Calculated properties

Task: estimate the OFR2 result for PdAuIn2 in P-3m1.
Answer: density of states within about 0.2 eV of the Fermi level 0.420 states/eV per atom and mean Fermi velocity 9.108 10⁵ m/s